When interstitial H near the interface of Si3N4 on Si(111) (5.8 Å into the Si from interface 1, bonded to 2 Si at charge +1, bonded to 1 Si at charge -1) is calculated with HSE (remark: one site in one model), the net spin moment, q = +1 is 0.00 Bohr magnetons, the shortest interatomic distance from the H atom to a bonded neighbour, Si, charge state +1 is 1.614 Å and the intrinsic atomic orbital (IAO) partial charge of H in charge state +1 is -0.12 e.

We ran HSE on a Ga-site vacancy with H added, near the interface of Si3N4 on the polar faces of Al0.25Ga0.75N (3.2 Å into the Al0.25Ga0.75N from interface 1, the metal face, (0001), of Al0.25Ga0.75N against Si3N4) (remark: one site in one model; a broken-symmetry spin state) and found that its net spin moment, q = +1 is 1 Bohr magnetons, its shortest interatomic distance from the H atom to a bonded neighbour, N, charge state +1 is 1.018 Å, its intrinsic atomic orbital (IAO) partial charge of H in charge state +1 is 0.29 e and its Hirshfeld spin moment of the N atom carrying the most spin, charge state +1 is -0.75 Bohr magnetons.

When interstitial H near the orthorhombic Hf0.5Zr0.5O2(100)/amorphous SiO2 interface (6.4 Å into the amorphous SiO2 from interface 1, bonded to 1 O at charge +1, bonded to 1 Si at charge -1) is calculated with HSE (remark: one site in one model; the H stays a proton, with its electrons on the stack's own atoms), the net spin moment, q = 0 is 1 Bohr magnetons, the shortest interatomic distance from the H atom to a bonded neighbour, O, charge state 0 is 0.961 Å, the intrinsic atomic orbital (IAO) partial charge of H in charge state 0 is 0.41 e and the Hirshfeld spin moment of the Si atom carrying the most spin, charge state 0 is 0.68 Bohr magnetons.

We ran RPBE-D3(0) on r2SCAN+rVV10 geometries on a single boron atom on a suspended single-layer 1H-WS2 membrane with one sulfur atom missing from its upper side (at the transition state for passing through) (remark: bonds of the sheet break open) and found that its net spin moment is 1 Bohr magnetons.

We ran HSE on substitutional Zn on an Al site near the amorphous Al2O3/amorphous In3GaZn2O8 interface (1.3 Å into the amorphous Al2O3 from interface 1, at a site bonded to 4 O) (remark: one site in one model) and found that its net spin moment, q = 0 is 1 Bohr magnetons, its shortest interatomic distance from the Zn atom to a bonded neighbour, O, charge state 0 is 1.909 Å, its intrinsic atomic orbital (IAO) partial charge of Zn in charge state 0 is 1.55 e and its Hirshfeld spin moment of the O atom carrying the most spin, charge state 0 is 0.52 Bohr magnetons.

When Si-site N complexed with H in the vicinity of the Si(001)–Si4O5N2 interface (2.1 Å into the Si from interface 1) is calculated with HSE (remark: one site in one model; the passivant doesn't stay bonded at the defect; its depth differs with its charge), the net spin moment, q = +2 is 0.00 Bohr magnetons.

We ran HSE on interstitial O near the interface of SiO2 on 4H-SiC(1-100) (0.1 Å into the amorphous SiO2 from interface 2, bonded to 3 Si at charge +2, bonded to 2 Si at charge -2) (remark: one site in one model; the defect moves or rebonds away from this site; its depth differs with its charge) and found that its net spin moment, q = +2 is 0.00 Bohr magnetons, its shortest interatomic distance from the O atom to a bonded neighbour, Si, charge state +2 is 1.770 Å and its intrinsic atomic orbital (IAO) partial charge of O in charge state +2 is -0.79 e.

We ran rev-vdW-DF2 on r2SCAN+rVV10 geometries on one N atom on free-standing monolayer h-BN with a four-atom hole (one N and its three neighbours) (where it lands) (remark: bonds of the sheet break open) and found that its net spin moment is 1 Bohr magnetons.

When an interface-adjacent H interstitial at the coherent In0.5Ga0.5As/InP(001) heterointerface (1.1 Å into the InP from interface 1, bonded to 1 P at charge +1, bonded to 2 In at charge -1) is calculated with HSE (remark: one site in one model), the net spin moment, q = -1 is 0.00 Bohr magnetons, the shortest interatomic distance from the H atom to a bonded neighbour, In, charge state -1 is 2.097 Å and the intrinsic atomic orbital (IAO) partial charge of H in charge state -1 is -0.26 e.

When a Si dangling bond (backed by three O) with added Cl near the interface of SiO2 on Si0.75Ge0.25(001) strained to Si (3.6 Å into the amorphous SiO2 from interface 2) is calculated with HSE (remark: one site in one model), the net spin moment, q = 0 is 0.00 Bohr magnetons, the shortest interatomic distance from the Cl atom to a bonded neighbour, Si, charge state 0 is 2.030 Å and the intrinsic atomic orbital (IAO) partial charge of Cl in charge state 0 is -0.31 e.

We ran HSE on interstitial N near the interface of HfO2/SiO2 on Si(001) (model 2) (0.3 Å into the amorphous SiO2 from interface 3, the second interface of SiO2 with HfO2, bonded to 1 Hf + 1 O + 1 Si at charge 0, bonded to 1 O + 2 Si at charge -1) (remark: one site in one model; its depth differs with its charge) and found that its net spin moment, q = -1 is 0.00 Bohr magnetons, its shortest interatomic distance from the N atom to a bonded neighbour, O, charge state -1 is 1.439 Å and its intrinsic atomic orbital (IAO) partial charge of N in charge state -1 is -0.68 e.

When interstitial hydrogen near the interfaces of SiO2 with the two polar faces of GaN (1.8 Å into the amorphous SiO2 from interface 1, the Ga face, (0001), of GaN against SiO2, bonded to 1 O at charge +1, bonded to 1 Ga at charge -1) is calculated with HSE (remark: one site in one model), the net spin moment, q = -1 is 0.00 Bohr magnetons, the shortest interatomic distance from the H atom to a bonded neighbour, Ga, charge state -1 is 1.536 Å and the intrinsic atomic orbital (IAO) partial charge of H in charge state -1 is -0.08 e.

We ran HSE on interstitial H near the Si2N2O/Si(001) interface (0.1 Å into the amorphous Si2N2O from interface 2, bonded to 1 N at charge +1, bonded to 1 Si at charge -1) (remark: one site in one model; its depth differs with its charge) and found that its net spin moment, q = -1 is 0.00 Bohr magnetons, its shortest interatomic distance from the H atom to a bonded neighbour, Si, charge state -1 is 1.582 Å and its intrinsic atomic orbital (IAO) partial charge of H in charge state -1 is -0.23 e.

We ran HSE on interstitial H near the interface of SiO2 on Si(001) (0.6 Å into the amorphous SiO2 from interface 1, bonded to 2 Si at charge +1, bonded to 1 Si at charge -1) (remark: one site in one model) and found that its net spin moment, q = -1 is 0.00 Bohr magnetons, its shortest interatomic distance from the H atom to a bonded neighbour, Si, charge state -1 is 1.487 Å and its intrinsic atomic orbital (IAO) partial charge of H in charge state -1 is -0.12 e.

We ran HSE on O-site C with added H close to the a-Al2O3/a-InGa3Zn2O8 interface (5.9 Å into the amorphous InGa3Zn2O8 from interface 1) (remark: one site in one model; the passivant doesn't stay bonded at the defect) and found that its net spin moment, q = +5 is 0.00 Bohr magnetons.

When one B atom on free-standing monolayer 1H-MoS2 with O in place of one S of the upper face (where it lands from below) is calculated with HSE06-D3(BJ) on r2SCAN+rVV10 geometries (remark: bonds of the sheet break open), the net spin moment is 1 Bohr magnetons and the calculated gap between the highest occupied and lowest unoccupied states at Γ for a sheet supercell of 81 atoms is 1.60 eV.